| formula | method | formation enthalpy [eV/atom] | measured |
|---|---|---|---|
| kesterite CZTSe | MACE-MPA-0 (machine-learned potential) | -0.40 | formation enthalpy -391.91 kJ/mol (298 K, calorimetry from elements) |